First-principles data

At the PBEsol level, Al substituting for In (next to 1 As and 5 P) in In3P2As (I4/mmm) (1 in 15) shows a mean density of states in a window of roughly ±0.4 eV centred on EF of 0.462 states/eV per atom.

At the GFN1-xTB (tight binding) level, a neutral Li vacancy in LiTi2O4 (I41/amd, tetragonal) (simulation box of 28 atoms) shows a mean density of states in a window of roughly ±0.4 eV centred on EF of 0.424 states/eV per atom.

According to r2SCAN, P substituting for Se in a sheet of NbSSe (25% P) has a mean density of states in a window of roughly ±0.4 eV centred on EF of 0.635 states/eV per atom.

According to r2SCAN, Co substituting for Fe (site 2 of 3) in NiFe (C2) (5.56% Co) has a mean density of states in a window of roughly ±0.4 eV centred on EF of 0.679 states/eV per atom, a spin polarisation near the Fermi level of -58.44 %, a cell spin magnetic moment of 63.08 Bohr magnetons and a max. atomic spin moment ms of 3.017 Bohr magnetons.

At the PBE level, substitutional Te on the S site (site 1 of 3) in a sheet of TaSn2S3Se3 (site fraction 1/9) shows a mean density of states in a window of roughly ±0.4 eV centred on EF of 0.260 states/eV per atom.

According to r2SCAN, Fe3CoNi8 (Cmmm, orthorhombic) has a mean density of states in a window of roughly ±0.4 eV centred on EF of 0.520 states/eV per atom, a spin polarisation near the Fermi level of -46.99 % and a max. atomic spin moment ms of 3.180 Bohr magnetons.

At the PBE level, a neutral Au antisite on the Pt site (next to 12 Pt) in Pt7Au (Fm-3m, cubic) (simulation box of 32 atoms) shows a mean density of states in a window of roughly ±0.4 eV centred on EF of 1.221 states/eV per atom.

At the optB88-vdW level, substitutional Ag on the Zn site in NiZnAl4 (I422, tetragonal) (site fraction 1/4) shows a mean density of states in a window of roughly ±0.4 eV centred on EF of 0.382 states/eV per atom.

At the r2SCAN+rVV10 level, TaRuCoAl (P4mm, tetragonal) shows a mean density of states in a window of roughly ±0.4 eV centred on EF of 0.551 states/eV per atom.

According to PBE, a neutral Ir vacancy in rutile IrO2 (simulation box of 24 atoms) has a mean density of states in a window of roughly ±0.4 eV centred on EF of 0.536 states/eV per atom.

According to r2SCAN, cubic Laves phase HfZn2 (remark: doubtful) has a mean density of states in a window of roughly ±0.4 eV centred on EF of 0.859 states/eV per atom.

According to PBE, substitutional Sb on the Sn site in SnGe2 (P-3m1, trigonal) (site fraction 1/8) (remark: doubtful) has a mean density of states in a window of roughly ±0.4 eV centred on EF of 0.195 states/eV per atom.

At the LDA level, CsLaSi4 (C2221, orthorhombic) shows a mean density of states in a window of roughly ±0.4 eV centred on EF of 0.337 states/eV per atom.

According to vdW-DF-C09, a neutral Mo vacancy (next to 2 Mo, 1 Se and 5 Te) in a sheet of ordered W0.25Mo0.75Se0.5Te1.5 (simulation box of 24 atoms) has a mean density of states in a window of roughly ±0.4 eV centred on EF of 0.412 states/eV per atom.

At the r2SCAN level, substitutional Al on the Mo site in MoRe3S4Te4 (R3m, rhombohedral) (site fraction 1/4) shows a mean density of states in a window of roughly ±0.4 eV centred on EF of 0.318 states/eV per atom.

According to PBE+D3(BJ), a neutral As vacancy in MoAs2 (I4/mmm, tetragonal) (simulation box of 27 atoms) has a mean density of states in a window of roughly ±0.4 eV centred on EF of 0.580 states/eV per atom.

According to GFN1-xTB (tight binding), substitutional S on the Se site (4-fold site) in Ti3Se4 (P63/m, hexagonal) (site fraction 1/16) (remark: doubtful: it relaxed to a cell whose proportions differ from the given one's by over 8%) has a mean density of states in a window of roughly ±0.4 eV centred on EF of 2.364 states/eV per atom.

According to PBE, a neutral C self-interstitial in ordered Ge0.5Si2Sn0.5C2 (Cm, monoclinic) (simulation box of 30 atoms) has a mean density of states in a window of roughly ±0.4 eV centred on EF of 0.063 states/eV per atom.

According to r2SCAN, substitutional Se on the S site (site 6 of 9) in monoclinic TaS3 (site fraction 1/36) has a mean density of states in a window of roughly ±0.4 eV centred on EF of 0.116 states/eV per atom.

At the PBEsol level, a neutral Zn-on-Ni antisite (next to 8 Fe and 4 Ni) in Fe2Ni3Zn (Pmmm) (36-atom cell) shows a mean density of states in a window of roughly ±0.4 eV centred on EF of 0.752 states/eV per atom, a spin polarisation near the Fermi level of -33.84 %, a cell spin magnetic moment of 37.27 Bohr magnetons and a max. atomic spin moment ms of 2.472 Bohr magnetons.

According to LDA, Ti4Co7Ge6 (Im-3m) (remark: doubtful) has a mean density of states in a window of roughly ±0.4 eV centred on EF of 0.595 states/eV per atom.

According to PBE, InB2P2As (I-4m2, tetragonal) has a mean density of states in a window of roughly ±0.4 eV centred on EF of 0.050 states/eV per atom.

According to RPBE, SrSbP (P4/nmm) (remark: doubtful) has a mean density of states in a window of roughly ±0.4 eV centred on EF of 0.219 states/eV per atom.

At the MS2 level, TiMoAl6 (C2/m, monoclinic) shows a mean density of states in a window of roughly ±0.4 eV centred on EF of 0.263 states/eV per atom.

At the MS2 level, ordered Ge0.5SiSn0.5C (P3m1, trigonal) shows a mean density of states in a window of roughly ±0.4 eV centred on EF of 0.092 states/eV per atom.

At the PBE level, a neutral O interstitial in Cu4O3 (I41/amd) (28-atom cell) shows a mean density of states in a window of roughly ±0.4 eV centred on EF of 0.533 states/eV per atom, a spin polarisation near the Fermi level of 1.36 % and a max. atomic spin moment ms of 0.321 Bohr magnetons.

At the LDA level, substitutional S on the N site in NbW2C2N (P3m1, trigonal) (site fraction 1/4) shows a mean density of states in a window of roughly ±0.4 eV centred on EF of 0.177 states/eV per atom.

According to PBEsol, ordered FeSn0.5Ge0.5 (P-6m2, hexagonal) has a mean density of states in a window of roughly ±0.4 eV centred on EF of 0.889 states/eV per atom, a spin polarisation near the Fermi level of -46.04 % and a max. atomic spin moment ms of 1.517 Bohr magnetons.

According to LDA, W substituting for Zr in HfZrN2 (P4/mmm) (under -0.8% of biaxial strain in the (001) plane, 1 in 8) (remark: doubtful) has a mean density of states in a window of roughly ±0.4 eV centred on EF of 0.307 states/eV per atom.

At the PBEsol level, a neutral Co vacancy in CsCl-type CoAl (simulation box of 32 atoms) (remark: doubtful: the average over energy may be far from the value at the Fermi level itself, and can even change the other way) shows a mean density of states in a window of roughly ±0.4 eV centred on EF of 0.444 states/eV per atom.

At the PBE level, Fe substituting for Ni in CoNiSi4 (P4/mmm) (1 in 4) shows a mean density of states in a window of roughly ±0.4 eV centred on EF of 0.284 states/eV per atom.

According to r2SCAN, 4H-BaRuO3 (P63/mmc) (remark: doubtful) has a mean density of states in a window of roughly ±0.4 eV centred on EF of 0.570 states/eV per atom.